DFT results

We ran r2SCAN+rVV10 on the (100) surface of ZrSnS3 (Pnma) (top layer Sn, then S (out of ZrS), S, Zr (out of ZrS) and S, from the bulk band edges) and found that its ionisation energy is 5.02 eV.